Relaxed structures from a DFT study of Ru(EtCp)2 adsorbed on hydroxylated monoclinic HfO2(-111), with 2.3 terminal OH, 2.3 bridging OH and 2.3 H2O per nm²

They can include metastable forms and reference structures, such as a clean host or a free molecule. Learned potentials proposed many of the starting structures, and made any amorphous part.

A slab (C14H42Hf36O84Ru), relaxed in r2SCAN+rVV10 with the first 54 atoms held:
177
Lattice="11.8704 0 0 -4.9449 11.0328 0 0 0 35" pbc="T T F"
H 5.781 0.335 5.001
H 0.175 4.016 5.002
H 6.436 7.677 5
H 2.74 1.61 5.149
H 3.403 8.965 5.148
O 3.085 2.509 5.249
H 2.27 3.106 5.204
H 9.008 5.277 5.155
H 8.532 6.772 5.204
O 3.746 9.864 5.249
H 2.93 10.46 5.204
O -2.521 6.178 5.25
O 6.57 0.337 5.549
O 7.226 7.679 5.548
O 0.965 4.016 5.55
H 7.351 2.435 5.778
H 1.745 6.111 5.779
H -3.86 9.795 5.774
O 7.866 3.129 6.224
O 2.26 6.805 6.224
O -3.345 10.486 6.223
O 10.631 0.476 6.784
O 5.026 4.154 6.785
O -0.58 7.831 6.784
O 4.208 0.469 6.934
O -1.397 4.146 6.936
O 4.867 7.824 6.936
Hf 9.511 2.274 7.338
Hf 3.906 5.952 7.338
Hf -1.699 9.63 7.337
Hf 3.778 2.548 7.42
Hf -1.828 6.225 7.42
Hf 4.438 9.903 7.42
O 8.237 0.675 7.487
O 2.632 4.353 7.487
O -2.974 8.031 7.483
Hf 6.253 0.118 7.598
O 1.75 1.951 7.561
Hf 0.649 3.796 7.598
O 8.016 5.628 7.565
Hf 6.913 7.473 7.598
O 2.41 9.307 7.561
Hf 0.501 0.396 7.899
Hf 6.766 4.074 7.9
Hf 1.161 7.751 7.899
O 5.815 2.093 8.199
O 0.21 5.771 8.199
O 6.476 9.449 8.198
O -0.583 2.231 8.48
O 5.682 5.909 8.48
O 0.077 9.586 8.479
O 8.479 3.11 8.806
O 2.873 6.789 8.806
O -2.731 10.466 8.805
O 3.738 2.849 9.464
O -1.866 6.527 9.459
O 4.399 10.203 9.459
O 6.618 0.163 9.84
O 1.016 3.84 9.841
O 7.279 7.516 9.837
O 0.206 0.294 10.022
O 6.47 3.969 10.022
O 0.865 7.647 10.022
Hf 5.458 1.996 10.366
Hf -0.142 5.671 10.36
Hf 6.122 9.349 10.36
O 4.205 0.415 10.608
Hf -0.263 2.293 10.619
O -1.4 4.091 10.601
Hf 6 5.97 10.614
O 4.866 7.769 10.606
Hf 0.396 9.648 10.617
O 9.648 1.682 10.817
Hf 8.511 3.484 10.809
O 4.04 5.362 10.811
Hf 2.903 7.162 10.812
O -1.563 9.039 10.814
Hf -2.702 10.84 10.811
Hf 8.394 0.099 11.037
Hf 2.789 3.781 11.049
Hf -2.818 7.458 11.038
O 1.772 1.806 11.4
O 8.037 5.482 11.392
O 2.432 9.159 11.396
O 7.233 1.938 11.577
O 1.627 5.614 11.579
O -3.979 9.293 11.571
O -1.093 6.599 11.94
O 5.172 10.275 11.941
O 4.517 2.935 11.952
O -0.246 2.655 12.631
O 6.015 6.316 12.627
O 0.414 9.998 12.628
O 8.834 3.544 12.941
O 3.23 7.22 12.946
O -2.378 10.894 12.942
O 2.43 3.677 13.201
O -3.172 7.359 13.186
O 3.096 11.029 13.183
Hf 1.483 1.702 13.525
Hf 7.748 5.378 13.519
Hf 2.141 9.058 13.527
O 0.229 0.147 13.841
Hf 7.593 1.958 13.799
Hf 1.993 5.647 13.814
Hf -3.613 9.326 13.808
O 5.606 1.411 13.896
O 6.515 3.807 13.905
O 0.007 5.093 13.923
O 0.895 7.498 13.855
O 6.272 8.777 13.921
Hf 4.479 3.227 13.995
Hf -1.132 6.907 13.97
Hf 5.131 10.585 13.975
Hf -1.273 3.504 14.099
Hf 5.001 7.187 14.093
Hf -0.611 10.855 14.096
O 9.633 1.63 14.483
O 4.034 5.294 14.477
O -1.571 8.973 14.48
O 3.22 1.62 14.634
O 9.485 5.311 14.634
O 3.885 8.983 14.635
O 6.66 6.329 15.147
O 0.379 2.644 15.203
O 1.046 10.012 15.194
H 1.564 10.73 15.61
H 0.893 3.334 15.655
H 7.145 6.912 15.748
O 7.259 1.558 15.833
O 1.655 5.45 15.867
O -3.924 9.179 15.867
H 11.077 0.523 16.249
H 5.907 2.468 16.21
O 5.12 3.092 16.195
H 0.366 6.342 16.191
O -0.449 6.95 16.156
H -0.089 7.846 16.232
H 6.663 10.077 16.189
O 5.822 10.644 16.155
H 8.051 1.55 16.38
H -3.14 9.188 16.423
H 2.408 5.516 16.462
H 5.463 3.92 16.574
H 7.752 3.947 16.553
H 4.474 5.749 16.633
H 8.967 6.279 17.045
H 5.694 8.076 17.328
C 7.959 4.351 17.532
C 4.699 6.08 17.64
C 8.587 5.603 17.794
C 5.354 7.298 17.998
H -1.938 8.092 18.206
Ru 6.571 5.613 18.663
C 7.662 3.73 18.785
C 4.408 5.362 18.843
H -3.547 8.491 18.826
H 7.187 2.769 18.922
H 3.922 4.399 18.895
C -2.531 8.213 19.116
C 8.682 5.775 19.211
C 5.465 7.325 19.421
H -2.095 9.031 19.692
C 8.111 4.609 19.819
C -2.538 6.919 19.922
C 4.885 6.128 19.954
H 5.908 8.118 20.007
H -1.505 6.639 20.162
H 8.04 4.431 20.882
H -3.043 7.074 20.881
H 3.798 3.848 21.244
H 5.559 3.796 21.298
C 4.744 5.797 21.406
C 4.68 4.304 21.698
H 3.835 6.28 21.788
H 5.579 6.249 21.948
H 4.63 4.119 22.772
